Simulation summary

[optB88-vdW] monoclinic AlPd₂Sn (P2₁/c), m/n superlattice, m = 2, n = 2: density of states within about 0.4 eV of the Fermi energy = 0.298 states/eV per atom
[AM05] tetragonal CuInPdZr (P4₂/mmc): density of states within about 0.4 eV of the Fermi energy = 0.441 states/eV per atom